Computed values

According to transition-state theory on r2SCAN+rVV10, the reaction O-H* + Hf(OtBu)4 → O-Hf(OtBu)3* + tBuOH (Hf(OtBu)4 = tetrakis(tert-butoxo)hafnium) at a full inhibitor layer of acetic acid (bound by AcOH + OH* → C2H3O2* + H2O; 3.4 per nm²), less one molecule per cell, on amorphous SiO2 surface bearing 4.1 OH groups per nm² (1.45 nm² cell, gas at 10 Pa) (remark: not checked against measurements; an unconfirmed saddle; one patch of a glass that a learned potential made; the separated products may be too high; the slab has a lower form; with estimated vibrations) has a log10 of the net rate per site in s⁻¹, ignoring competing reactions (150 °C) of 3.7, a log10 of the net rate per site in s⁻¹, ignoring competing reactions (250 °C) of 2.0 and a log10 of the net rate per site in s⁻¹, ignoring competing reactions (350 °C) of 0.7.
At the transition-state theory on optB88-vdW//r2SCAN+rVV10 level, the reaction [C4H4N]* + HfCl4 → Cl* + [C4H4N]HfCl3 at a full inhibitor layer of pyrrole (bound by pyrrole + OH* → C4H4N* + H2O; 3.3 per nm²), less one molecule per cell, on amorphous HfO2 surface bearing 6.7 OH groups per nm² (1.19 nm² cell, gas at 10 Pa) (remark: not checked against measurements; from a constrained structure, not a true saddle; in the adsorbed product the ligand only bridges to the surface; one patch of a glass that a learned potential made; the products lie above the transition state; the separated products may be too high; with estimated vibrations) shows a log10 of the net rate per site in s⁻¹, ignoring competing reactions (150 °C) of -7.0, a log10 of the net rate per site in s⁻¹, ignoring competing reactions (250 °C) of -2.1 and a log10 of the net rate per site in s⁻¹, ignoring competing reactions (350 °C) of 1.1.
According to transition-state theory on r2SCAN+rVV10, the reaction Mo(cht)(CO)2* + H2 → MoH(CO)2(cht·H)* on a-Si3N4 (NH2: 4.3 nm⁻², NH: 4.3 nm⁻²) after Mo(cht)(CO)3(g) → Mo(cht)(CO)2(ads) + CO(g) (1.16 nm² cell, gas at 10 Pa) (remark: not checked against measurements; a lower path may exist; its edge-sharing tetrahedra may be unusually reactive; one patch of a glass that a learned potential made; the product can fall back, so it assumes a further step that takes 1 s; the slab has a lower form) has a log10 of the net rate per site in s⁻¹, ignoring competing reactions (150 °C) of -16.7, a log10 of the net rate per site in s⁻¹, ignoring competing reactions (250 °C) of -15.6, a log10 of the net rate per site in s⁻¹, ignoring competing reactions (350 °C) of -14.8 and a log10 of the net rate per site in s⁻¹, ignoring competing reactions (450 °C) of -14.3.
At the transition-state theory on optB88-vdW//r2SCAN+rVV10 level, the reaction [C5H14NSi]* + RuCp2 → C5H5* + [C5H14NSi]Ru(C5H5)* (RuCp2 = bis(cyclopentadienyl)ruthenium) at a full inhibitor layer of (dimethylamino)trimethylsilane (bound by SiMe3(NMe2) → SiC5H14N* + ½ H2; 1.9 per nm²) on bare Ru(0001) surface (1.57 nm² cell, gas at 10 Pa) (remark: not checked against measurements; from a constrained structure, not a true saddle; the final products' energy is unknown; with estimated vibrations) shows a log10 of the net rate per site in s⁻¹, ignoring competing reactions (150 °C) of -28.3, a log10 of the net rate per site in s⁻¹, ignoring competing reactions (250 °C) of -22.9 and a log10 of the net rate per site in s⁻¹, ignoring competing reactions (350 °C) of -19.3.
At the transition-state theory on r2SCAN+rVV10 level, the reaction Mo(NtBu)2(NMe2)2 → Mo(NtBu)(NMe2)2* + NtBu* (Mo(NtBu)2(NMe2)2 = bis(tert-butylimido)bis(dimethylamido)molybdenum) at a full inhibitor layer of trimethoxy(propyl)silane (bound by Si(nPr)(OMe)3 → SiC5H13O2* + CH2O* + ½ H2; 2.0 per nm²) on bare W(110) surface (1.48 nm² cell, gas at 10 Pa) (remark: not checked against measurements; from a constrained structure, not a true saddle; its electronic state is in doubt; the final products' energy is unknown; with estimated vibrations) shows a log10 of the net rate per site in s⁻¹, ignoring competing reactions (150 °C) of -90.6, a log10 of the net rate per site in s⁻¹, ignoring competing reactions (250 °C) of -74.5 and a log10 of the net rate per site in s⁻¹, ignoring competing reactions (350 °C) of -63.6.
At the transition-state theory on r2SCAN+rVV10 level, the reaction O-H* + SiH4 → O-SiH3* + H2 on amorphous Al2O3 surface bearing 7.2 OH groups per nm² (1.11 nm² cell, gas at 10 Pa) (remark: this method missed its lab check on sticking probabilities; a higher saddle may lie on the way; an unconfirmed saddle; an upper limit; from a constrained structure, not a true saddle; includes a surface proton's move; one patch of a glass that a learned potential made; other bonds change too; the slab has a lower form) shows a log10 of the net rate per site in s⁻¹, ignoring competing reactions (150 °C) of -2.5, a log10 of the net rate per site in s⁻¹, ignoring competing reactions (250 °C) of -1.8, a log10 of the net rate per site in s⁻¹, ignoring competing reactions (350 °C) of -1.3 and a log10 of the net rate per site in s⁻¹, ignoring competing reactions (450 °C) of -0.9.